First-principles data

WZrO₂ (No. 174), pressurized to 4 GPa
functional: GGA-PBE
lattice constant a: 4.918 Å
unit-cell edge length c: 6.812 Å
mass density: 10.72 g cm⁻³
mean nearest-neighbour distance: 2.157 Å
shortest W–X distance (X in the first shell): 2.221 Å
distance from W to its farthest first-shell neighbor: 2.267 Å

VHfO₄ (No. 7), opposite spins on successive (001) layers
functional: GGA-PBEsol
total magnetic moment per atom: 0.0 Bohr magnetons per atom

Fe₂PBr (No. 166), pressurized to 3 GPa
functional: revTPSS
remark: doubtful
density of electronic states g(E) within roughly 0.2 eV on either side of the Fermi level: 0.300 states/eV per atom
electron spin polarization in an energy window around E_F: -44.59 %

Hf₄CN₃ (No. 12), initial structure: C2/m, variant 2
functional: GGA-PBE
cell volume per atom: 12 Å3/atom